We ran HSE06 on Sb2SiTe4 (#166) and found that its computed smallest direct band-gap energy E_g,dir is 0.28 eV and its computed E_g^SOC is 0.00 eV.

We ran r²SCAN+U, scaled to measurement on α-CaAlF5 (C2/c) and found that its Mn²⁺ luminescence energy from r2SCAN+U is 2.37 eV.